We ran the learned potential PET-OMATPES, at its own relaxed structure and not DFT's on Ce3 Mn2 Ru7 Si6 (C222) and found that its volume after relaxation with a machine learning potential is 16.32 Å^3/atom, its formation energy from a machine learning potential at its own optimized geometries is -0.717 eV per atom and its energy relative to competing phases from a machine-learning potential at its own optimized geometries is 90 meV atom⁻¹. When Hf2 P1 Pa6 U1 (P-6m2) is calculated with the learned potential PET-OMATPES, at its own relaxed structure and not DFT's, the volume after relaxation with a machine learning potential is 23.45 Å^3/atom, the formation energy from a machine learning potential at its own optimized geometries is -0.174 eV per atom and the energy relative to competing phases from a machine-learning potential at its own optimized geometries is 150 meV atom⁻¹. We ran the learned potential PET-MAD, at its own relaxed structure and not DFT's on Be2 F13 Li3 Sc2 (P3) and found that its volume after relaxation with a machine learning potential is 12.68 Å^3/atom, its formation energy from a machine learning potential at its own optimized geometries is -3.673 eV per atom and its energy relative to competing phases from a machine-learning potential at its own optimized geometries is 60 meV atom⁻¹. We ran the learned potential PET-OMat, at its own relaxed structure and not DFT's on Ge1 Ni1 Sb3 Tb2 (P-4m2) and found that its volume after relaxation with a machine learning potential is 23.96 Å^3/atom, its formation energy from a machine learning potential at its own optimized geometries is -0.682 eV per atom and its energy relative to competing phases from a machine-learning potential at its own optimized geometries is 59 meV atom⁻¹.